First-principles data

The (11 -1 1) surface of Cu (space group Fm-3m) (unreconstructed, vicinal to (100)) was studied in LDA on rescaled PBEsol geometries (remark: not checked against measurements), where its work function equals 4.9 eV.

cubic Ir(354) surface (space group Fm-3m, No. 225) (miscut from (111), without reconstruction) was studied in PBEsol (remark: not checked against measurements), where its work function equals 5.4 eV. As measured, Ir (fcc, Fm-3m) has a work function of 5.27 eV (298 K).

Rh(111) covered with two pseudomorphic monolayers of Co was studied in PBEsol (remark: the added element's arrangement is assumed), where its work function equals 4.7 eV.

orthorhombic Rh<sub>2</sub>Si(011) surface (space group Pnma, No. 62) (outer planes as cut: Rh2/Si2/Si2/Rh2 at depths of 0.0/0.1/1.1/1.3 Å, axes: 5.5 × 3.9 × 7.4 Å) was studied in optB88-vdW//rev-vdW-DF2 (remark: not checked against measurements), where its work function equals 4.7 eV.

Within LDA on rescaled PBEsol geometries, cubic TiN(301) surface (space group Fm-3m, No. 225) (miscut from (100), without reconstruction) (remark: not checked against measurements) is found to have a work function of 3.3 eV. Experimentally, TiN (Fm-3m) has a work function of 3.75 eV.

Within PBEsol, Mo3Cu surface alloy on Mo(110), confined to the top layer (remark: the added element's arrangement is assumed) is found to have a work function of 4.5 eV.

Within r2SCAN+rVV10//rev-vdW-DF2, cubic NiSi<sub>2</sub>(311) surface (space group Fm-3m, No. 225) (outer planes as cut: Si/Ni/Si/Si at depths of 0.0/0.4/0.8/1.6 Å) (remark: not checked against measurements) is found to have a work function of 5.0 eV. Experimentally, NiSi2 (Fm-3m) has a work function of 5.03 eV.